Simulation summary

| compound | symmetry | method | result |
|---|---|---|---|
| GaAlGeSiAs2 | P3m1 | an optimally tuned hybrid (PBE-based, with a spin-orbit correction) | theoretical excess of the least direct gap over the band gap, by the optimally tuned hybrid 0.19 eV |
| ordered Hg0.5Zn0.5Te | Ibam | an optimally tuned hybrid (PBE-based, with a spin-orbit correction) | theoretical excess of the least direct gap over the band gap, by the optimally tuned hybrid 0.00 eV |
| NaSbSe2 | R-3m | an optimally tuned hybrid (PBE-based, with a spin-orbit correction) | theoretical excess of the least direct gap over the band gap, by the optimally tuned hybrid 0.23 eV |
| YAl2N3 | Cmc21 | an optimally tuned hybrid (PBE-based, with a spin-orbit correction) | theoretical excess of the least direct gap over the band gap, by the optimally tuned hybrid 0.16 eV |
| Nb4Li2O11 | R3c | an optimally tuned hybrid (PBE-based, with a spin-orbit correction) | theoretical excess of the least direct gap over the band gap, by the optimally tuned hybrid 0.26 eV |
| AlZnCdCuTe4 | Pc | an optimally tuned hybrid (PBE-based, with a spin-orbit correction) | theoretical excess of the least direct gap over the band gap, by the optimally tuned hybrid 0.00 eV |
| NbLi7O6 | R3 | an optimally tuned hybrid (PBE-based, with a spin-orbit correction) | theoretical excess of the least direct gap over the band gap, by the optimally tuned hybrid 0.25 eV |
| chalcopyrite silver selenogallate | - | an optimally tuned hybrid (PBE-based, with a spin-orbit correction) | theoretical excess of the least direct gap over the band gap, by the optimally tuned hybrid 0.00 eV |
| Te3SeO8 | P-1 | an optimally tuned hybrid (PBE-based, with a spin-orbit correction) | theoretical excess of the least direct gap over the band gap, by the optimally tuned hybrid 0.03 eV |
| AgGeSbSe3 | Cc | an optimally tuned hybrid (PBE-based, with a spin-orbit correction) | theoretical excess of the least direct gap over the band gap, by the optimally tuned hybrid 0.13 eV |
| orthorhombic lanthanum gallium oxide | Pnma | an optimally tuned hybrid (PBE-based, with a spin-orbit correction) | theoretical excess of the least direct gap over the band gap, by the optimally tuned hybrid 0.08 eV |
| aluminum orthoarsenate (AlAsO4) | Cmmm | an optimally tuned hybrid (PBE-based, with a spin-orbit correction) | theoretical excess of the least direct gap over the band gap, by the optimally tuned hybrid 0.00 eV |
| In6Cu3TlSiTe13 | P1 | an optimally tuned hybrid (PBE-based, with a spin-orbit correction) | theoretical excess of the least direct gap over the band gap, by the optimally tuned hybrid 0.05 eV |
| SbBO6Te | P31c | an optimally tuned hybrid (PBE-based, with a spin-orbit correction) | theoretical excess of the least direct gap over the band gap, by the optimally tuned hybrid 0.05 eV |
| VHfBiO6 | P21212 | an optimally tuned hybrid (PBE-based, with a spin-orbit correction) | theoretical excess of the least direct gap over the band gap, by the optimally tuned hybrid 0.00 eV |
| CuAu-ordered Ga0.5Al0.5N | P-4m2 | an optimally tuned hybrid (PBE-based, with a spin-orbit correction) | theoretical excess of the least direct gap over the band gap, by the optimally tuned hybrid 0.00 eV |
| cubic boron monoarsenide | F-43m | an optimally tuned hybrid (PBE-based, with a spin-orbit correction) | theoretical excess of the least direct gap over the band gap, by the optimally tuned hybrid 2.11 eV |
| Ga3W2Mo2Se11 | C2 | an optimally tuned hybrid (PBE-based, with a spin-orbit correction) | theoretical excess of the least direct gap over the band gap, by the optimally tuned hybrid 0.08 eV |
| ordered BeTe0.8S0.2 | C2 | an optimally tuned hybrid (PBE-based, with a spin-orbit correction) | theoretical excess of the least direct gap over the band gap, by the optimally tuned hybrid 0.03 eV |
| scandium orthotantalate (ScTaO4) | P21/c | an optimally tuned hybrid (PBE-based, with a spin-orbit correction) | theoretical excess of the least direct gap over the band gap, by the optimally tuned hybrid 0.00 eV |
| zinc blende boron nitride | - | an optimally tuned hybrid (PBE-based) | theoretical excess of the least direct gap over the band gap, by the optimally tuned hybrid 4.87 eV; tuned share of exact exchange at short range 30.1 %; spread of the Wannier function that it's tuned on 1.15 Å² |
| rock-salt MgSe | Fm-3m | an optimally tuned hybrid (PBE-based, with a spin-orbit correction) | theoretical excess of the least direct gap over the band gap, by the optimally tuned hybrid 0.98 eV |
| wurtzite zinc monoxide | - | an optimally tuned hybrid (PBE-based, with a spin-orbit correction) | theoretical excess of the least direct gap over the band gap, by the optimally tuned hybrid 0.00 eV |
| ZnNa2SiS4 | Pc | an optimally tuned hybrid (PBE-based, with a spin-orbit correction) | theoretical excess of the least direct gap over the band gap, by the optimally tuned hybrid 0.14 eV |